1. rhombohedral ordered Hf₀.₈Zr₀.₂C [R3̄m, rhombohedral]: PET-OMAD-S (machine-learned potential) V/N 12.3 Å^3/atom
2. InAl2N3 [Cm]: GGA-PBEsol lattice parameter a 16.93 Å, b lattice parameter 3.233 Å, c lattice constant 5.278 Å, theoretical density 4.847 g/cc, mean NN distance 1.927 Å, β (conventional cell) 90.26 degrees